DFT results

monoclinic CaIn2S3O (Cm) | GGA-PBEsol | min. optical phonon freq. at Γ (imag. as negative): 76.76 cm⁻¹ | mean high-frequency relative permittivity: 5.952 | n_∞ (orientational average): 2.440
laitakarite (Bi4Se3), +2% biaxial strain in the (0001) plane | SevenNet-0+D3(BJ) (machine-learned potential) | min. optical phonon freq. at Γ (imag. as negative): 33.31 cm⁻¹